DFT results

Ga7NSb6 (I-4m2)
functional: r2SCAN+SOC
density of states within about 0.4 eV of the Fermi energy: 0.098 states/eV per atom

Ca2RuPt3 (R-3m)
functional: LDA
density of states within about 0.4 eV of the Fermi energy: 0.814 states/eV per atom

Zn7STe6 (R-3m)
functional: optB88-vdW
remark: doubtful
density of states within about 0.4 eV of the Fermi energy: 0.361 states/eV per atom

Sr3Fe2PbO9 (P-3m1)
functional: PBEsol+SOC
density of states within about 0.4 eV of the Fermi energy: 0.287 states/eV per atom
largest local spin magnetic moment μ_spin: 2.942 μ_B
maximum absolute site-resolved orbital moment m_orb: 0.020 μ_B

ZrAg4 (I4/m)
functional: rVV10
density of states within about 0.4 eV of the Fermi energy: 0.510 states/eV per atom

HfPtGa (P-6m2)
functional: r2SCAN+SOC
density of states within about 0.4 eV of the Fermi energy: 0.608 states/eV per atom

Zr2HfNbSe8 (C2/m)
functional: MS-B86bl
density of states within about 0.4 eV of the Fermi energy: 0.335 states/eV per atom

Fe6Co4NiPd (C2/m)
functional: PBEsol
density of states within about 0.4 eV of the Fermi energy: 0.957 states/eV per atom
spin polarisation in the vicinity of the Fermi level: -63.84 %
largest local spin magnetic moment μ_spin: 2.793 μ_B

LaZnAl2Si (Fmm2)
functional: r2SCAN
density of states within about 0.4 eV of the Fermi energy: 0.431 states/eV per atom

MgY2Cu (Cmmm)
functional: r2SCAN+rVV10
density of states within about 0.4 eV of the Fermi energy: 0.776 states/eV per atom

HfNb2Au9 (P-3m1)
functional: LDA
remark: doubtful: a missing or small moment may come from starting with too little spin, or none
density of states within about 0.4 eV of the Fermi energy: 1.415 states/eV per atom

CoTiNi2N (P4/mmm), on the lattice of CoPtNi2N
functional: MS0
density of states within about 0.4 eV of the Fermi energy: 0.608 states/eV per atom
spin polarisation in the vicinity of the Fermi level: 31.65 %
largest local spin magnetic moment μ_spin: 1.359 μ_B

BaHfP2 (C2/m)
functional: r2SCAN+D3(BJ)+SOC
density of states within about 0.4 eV of the Fermi energy: 0.156 states/eV per atom

LaYMgAl (Imm2)
functional: optB88-vdW
density of states within about 0.4 eV of the Fermi energy: 0.735 states/eV per atom

Mg3Zr2TiPd6 (Immm)
functional: PBEsol
density of states within about 0.4 eV of the Fermi energy: 0.716 states/eV per atom
highest phonon frequency at q = 0 for the cell used in the calculation: 289.4 cm-1
enthalpy of mixing ΔH_mix from the Fm-3m end members MgZrPd2 and MgTiPd2: 1.866 meV/atom

NiRhCo8 (P4/m)
functional: PBEsol
density of states within about 0.4 eV of the Fermi energy: 1.204 states/eV per atom
spin polarisation in the vicinity of the Fermi level: -50.00 %
Hill-averaged shear modulus G_H: 109.9 GPa
Young's modulus E in the Hill approximation: 285.2 GPa
highest phonon frequency at q = 0 for the cell used in the calculation: 258.3 cm-1
largest local spin magnetic moment μ_spin: 1.738 μ_B

Fe3Pd2 (I4/mmm)
functional: PBEsol
density of states within about 0.4 eV of the Fermi energy: 0.910 states/eV per atom
spin polarisation in the vicinity of the Fermi level: -20.43 %
highest phonon frequency at q = 0 for the cell used in the calculation: 297.7 cm-1
largest local spin magnetic moment μ_spin: 2.838 μ_B

In4NAs3 (Pmm2)
functional: HSE06
density of states within about 0.4 eV of the Fermi energy: 0.029 states/eV per atom

Cd4Sn2SeTe5 (P3m1)
functional: PBEsol
density of states within about 0.4 eV of the Fermi energy: 0.207 states/eV per atom

ZrNbAl (I4/mmm)
functional: r2SCAN
density of states within about 0.4 eV of the Fermi energy: 0.785 states/eV per atom
highest phonon frequency at q = 0 for the cell used in the calculation: 333.4 cm-1

Ga2AlN2As (P3m1), at 2 GPa
functional: r2SCAN+SOC
density of states within about 0.4 eV of the Fermi energy: 0.099 states/eV per atom

Fe2CoNiPd4P4 (I-42m)
functional: mTASK
density of states within about 0.4 eV of the Fermi energy: 0.326 states/eV per atom

PtSSe (P3m1)
functional: optB86b-vdW
density of states within about 0.4 eV of the Fermi energy: 0.237 states/eV per atom

L10 IrMn (P4/mmm), +2.25% uniaxial strain along [001]
functional: PBEsol
density of states within about 0.4 eV of the Fermi energy: 1.014 states/eV per atom
highest phonon frequency at q = 0 for the cell used in the calculation: 279.6 cm-1
largest local spin magnetic moment μ_spin: 2.006 μ_B
strain energy: 6.672 meV/atom
axial stress under uniaxial loading (tensile positive): 7.419 GPa